Calculated properties

Q: What does r2SCAN give for a F(S) center in ordered ZnSe0.25S0.75 (P-43m, #215) (atomically ordered alloy)?
A: The Q_Bader(F), q = +1 is -0.79 e and the Q_Bader(F), q = -1 is -0.82 e.

Task: estimate the r2SCAN+rVV10 result for a F(i) center in BiSbTe3 (P2/m, #10) (atomically ordered alloy).
Answer: Q_Bader(F), q = +1 -0.79 e and Q_Bader(F), q = -1 -0.83 e

Task: estimate the r2SCAN+rVV10 result for a F(i) center in rock-salt PbSe (Fm-3m, #225).
Answer: Q_Bader(F), q = -1 -0.82 e